We ran PBEsol on the (001) surface of silicon after addition of 3 O and 1 H (geometry 453823) and found that its ΔE vs. initial structure is -6.26 eV.